Calculations on cubic Sc4MgCdS8 (#216) with GGA-PBEsol yield a ρ of 3.172 g cm⁻³, a ⟨dNN⟩ of 2.495 Å, a unit-cell edge length a of 10.63 Å, an average distance between Cd and its 4 nearest neighbours of 2.491 Å and an average distance between Mg and its 4 nearest neighbours of 2.449 Å. Calculations on tetragonal Cs8K2Cu2O4TeS (#139) with HSE yield a ρ of 3.913 g cm⁻³, a ⟨dNN⟩ of 2.650 Å, a unit-cell edge length a of 8.462 Å, a cell parameter along the c axis of 17.68 Å, an average distance between Te and its 12 nearest neighbours of 3.993 Å and an average distance between S and its 12 nearest neighbours of 3.860 Å. With r²SCAN, we obtain for rhombohedral WSeO6 (#148) a ρ of 6.870 g cm⁻³, a ⟨dNN⟩ of 1.795 Å, an average distance between W and its 6 nearest neighbours of 1.907 Å and an average distance between Se and its 6 nearest neighbours of 1.779 Å. Calculations on SrPbCuO3 (C2/c) with r²SCAN yield a ρ of 7.625 g cm⁻³, a ⟨dNN⟩ of 2.142 Å, a unit-cell edge length a of 5.278 Å, a lattice parameter b of 12.76 Å, a cell parameter along the c axis of 5.291 Å and a lattice parameter β (conventional cell) of 96.50 deg. Calculations on tetragonal Ta8Rh2GaSn (#89) with r²SCAN yield a ρ of 14.51 g cm⁻³, a ⟨dNN⟩ of 2.633 Å, a unit-cell edge length a of 6.370 Å, a cell parameter along the c axis of 5.194 Å, an average distance between Ga and its 10 nearest neighbours of 2.641 Å and an average distance between Sn and its 10 nearest neighbours of 2.781 Å. With r²SCAN, we obtain for Pb8Se3TeS4 (Pm) a ρ of 7.750 g cm⁻³, a ⟨dNN⟩ of 2.977 Å, a unit-cell edge length a of 8.660 Å, a lattice parameter b of 6.159 Å, a cell parameter along the c axis of 9.656 Å and a lattice parameter β (conventional cell) of 116.6 deg. Calculations on rhombohedral Mn3Si2 (#166) with r²SCAN yield a ρ of 5.319 g cm⁻³, a ⟨dNN⟩ of 2.431 Å, a unit-cell edge length a of 5.079 Å, a cell parameter along the c axis of 18.53 Å and an average distance between Si and its 6 nearest neighbours of 2.485 Å. Calculations on monoclinic CoRhSb4 (#7) with r²SCAN yield a ρ of 8.494 g cm⁻³, a ⟨dNN⟩ of 2.558 Å, a unit-cell edge length a of 6.583 Å, a lattice parameter b of 6.496 Å, a cell parameter along the c axis of 6.640 Å and a lattice parameter β (conventional cell) of 116.7 deg. Calculations on HfTa5Ag2 (P-4m2) with r²SCAN yield a ρ of 14.87 g cm⁻³, a ⟨dNN⟩ of 2.694 Å, a unit-cell edge length a of 5.237 Å, a cell parameter along the c axis of 5.290 Å, an average distance between Ta and its 14 nearest neighbours of 3.053 Å and an average distance between Hf and its 14 nearest neighbours of 3.064 Å. Calculations on monoclinic ScGaIn2N4 (#6) with r²SCAN yield a ρ of 5.867 g cm⁻³, a ⟨dNN⟩ of 2.039 Å, a unit-cell edge length a of 5.523 Å, a lattice parameter b of 3.440 Å, a cell parameter along the c axis of 5.964 Å and a lattice parameter β (conventional cell) of 90.36 deg. Calculations on NaLiMnIBr3 (P1) with r²SCAN yield a ρ of 3.223 g cm⁻³, a ⟨dNN⟩ of 2.590 Å, a unit-cell edge length a of 6.613 Å, a lattice parameter b of 6.711 Å, a cell parameter along the c axis of 6.975 Å and an average distance between I and its 3 nearest neighbours of 2.917 Å. Calculations on tetragonal La4PdPt3Ge4N4 (#121) with GGA-PBEsol yield a ρ of 9.626 g cm⁻³, a ⟨dNN⟩ of 2.141 Å, a unit-cell edge length a of 5.591 Å, a cell parameter along the c axis of 17.59 Å, an average distance between Pd and its 8 nearest neighbours of 2.628 Å and an average distance between Pt and its 8 nearest neighbours of 2.637 Å.